DFT results

Q: What does r²SCAN give for ZnIrTiMg (space group No. 216)?
A: The D(E) averaged from about 0.4 eV below to about 0.4 eV above E_F is 0.610 states/eV per atom.

Task: estimate the GGA-PBEsol result for Sn₄Ni₂Au₂PdCu (space group No. 156) ((1,1) superlattice).
Answer: D(E) averaged from about 0.4 eV below to about 0.4 eV above E_F 0.345 states/eV per atom

Task: estimate the r2SCAN+SOC result for Ti2Rh (space group C2/m).
Answer: D(E) averaged from about 0.4 eV below to about 0.4 eV above E_F 0.930 states/eV per atom

Q: What does GGA-PBEsol give for AlMn₃Cr₂ (space group No. 123)?
A: The D(E) averaged from about 0.4 eV below to about 0.4 eV above E_F is 0.888 states/eV per atom.

Task: estimate the WC result for NiCuO₂ (space group No. 47) ((1,1) superlattice).
Answer: D(E) averaged from about 0.4 eV below to about 0.4 eV above E_F 0.552 states/eV per atom

Task: estimate the HSE06+D3(BJ) result for VHfSe₄ (space group No. 164) ((2,2) superlattice).
Answer: D(E) averaged from about 0.4 eV below to about 0.4 eV above E_F 0.214 states/eV per atom, DOS spin polarization near E_F 84.38 % and maximum local spin moment 1.376 μB

Q: What does r²SCAN give for NiCuRh₄W₂ (space group No. 123) ((1,1) superlattice)?
A: The D(E) averaged from about 0.4 eV below to about 0.4 eV above E_F is 0.649 states/eV per atom.

Q: What does GGA-PBEsol give for Ag₂AuS₂ (space group No. 139)?
A: The D(E) averaged from about 0.4 eV below to about 0.4 eV above E_F is 0.203 states/eV per atom.

Task: estimate the GGA-PBEsol result for hcp tin (space group No. 194).
Answer: D(E) averaged from about 0.4 eV below to about 0.4 eV above E_F 0.530 states/eV per atom

Task: estimate the LDA result for Co₂Rh₂RuAg (space group No. 6) ((2,2) superlattice).
Answer: D(E) averaged from about 0.4 eV below to about 0.4 eV above E_F 1.373 states/eV per atom, DOS spin polarization near E_F -10.27 % and maximum local spin moment 1.520 μB

Q: What does GGA-PBEsol give for Cu2As2SeS (space group Pmc21) (1 + 1 superlattice)?
A: The D(E) averaged from about 0.4 eV below to about 0.4 eV above E_F is 0.133 states/eV per atom.

Q: What does r²SCAN give for Ni₃CoGe₂ (space group No. 99)?
A: The D(E) averaged from about 0.4 eV below to about 0.4 eV above E_F is 0.746 states/eV per atom.

Task: estimate the r²SCAN result for Hf₂YN₃ (space group No. 164).
Answer: D(E) averaged from about 0.4 eV below to about 0.4 eV above E_F 0.243 states/eV per atom

Q: What does GGA-PBEsol give for WC-type tantalum carbide (space group No. 187)?
A: The D(E) averaged from about 0.4 eV below to about 0.4 eV above E_F is 0.744 states/eV per atom.

Task: estimate the r²SCAN result for CdTiAlGa (space group Pmmm) (3 + 3 superlattice).
Answer: D(E) averaged from about 0.4 eV below to about 0.4 eV above E_F 0.358 states/eV per atom, Poisson's ratio from the Hill-averaged bulk and shear moduli 0.244, longitudinal wave velocity of the polycrystalline aggregate 5.464 km/s, aggregate shear-wave velocity V_S 3.179 km/s and Debye temperature derived from elastic moduli 410.7 K

Q: What does r²SCAN give for HfZrSi₂ (space group No. 31)?
A: The D(E) averaged from about 0.4 eV below to about 0.4 eV above E_F is 0.272 states/eV per atom.